First-principles data

r²SCAN predicts that a Ga atom (bonded to 4 O; 3.87 Å from the defect) at an O vacancy (charge 0; the missing O was bonded to 3 Ga; nearest metals Ga at 1.4 Å, Ga at 1.6 Å, Ga at 2.0 Å, Zn at 3.4 Å and Ga at 3.5 Å) in amorphous ternary oxide containing gallium and zinc in a mole ratio of 2 to 1 (remark: not checked against measurements; a learned potential made the glass; with the core hole its sign may differ) has an initial-state Ga 1s core-level binding energy shift relative to the Ga average in the defect-free film of -0.38 eV and an initial-state chemical shift of the Ga 1s XPS binding energy from the same atom's defect-free value of -0.16 eV.